| compound | system | method | remark | result |
|---|---|---|---|---|
| InGaZnO4 quenched into the amorphous state at 3 K ps⁻¹ | In atom (bonded to 5 O; 3.41 Å from the defect) at interstitial H (charge -1; as a hydroxyl; nearest metals Ga at 2.4 Å, Ga at 2.4 Å, In at 2.6 Å, In at 2.7 Å and In at 2.9 Å) | LAK on r2SCAN geometries | such values missed their lab check, which had only other elements; a learned potential made the glass; metals trap two of the electrons, and in HSE06 such forms are almost never as stable as charge +1 | quadrupole coupling C_Q of ¹¹⁵In 285 MHz |
| methylated amorphous SiO2 with 2.8 × 10¹⁴ Si-CH3/cm² and 1.4 × 10¹⁴ OH/cm² (SiOCH model) | reaction CF3COOH → O2CCF3* + H* (opening one of the surface's Si-O bonds), supercell area 1.45 nm², p_gas = 10 Pa | transition-state theory on ωB97M-V//r2SCAN+rVV10 | r2SCAN+rVV10 missed its lab check on sticking probabilities; one patch of a glass that a learned potential made; the product can fall back, so it assumes a further step that takes 1 s; the slab may have a lower form; with estimated vibrations | log10 of the net rate per site in s⁻¹, ignoring competing reactions (150 °C) -16.4; log10 of the net rate per site in s⁻¹, ignoring competing reactions (250 °C) -16.0; log10 of the net rate per site in s⁻¹, ignoring competing reactions (350 °C) -15.7; log10 of the net rate per site in s⁻¹, ignoring competing reactions (450 °C) -15.5 |